Calculated properties

Calculations on a Ga atom (with a share of the trapped electrons; neighbours O at 1.94, 1.94 and 1.96 Å; nearest metal Zn at 2.44 Å; 1.39 Å from the defect) at an O vacancy (charge 0; the missing O was bonded to 1 Ga and 2 Zn; nearest metals Ga at 1.4 Å, Zn at 1.8 Å, Zn at 1.9 Å, Ga at 2.9 Å and Ga at 3.0 Å) in amorphous InGaZnO4 (cooled at 3 K/ps) with HSE06 ΔSCF on r²SCAN geometries (remark: not checked against measurements; a learned potential made the glass) yield a ΔEB(Ga 2p) with respect to the pristine-film Ga average of -0.63 eV.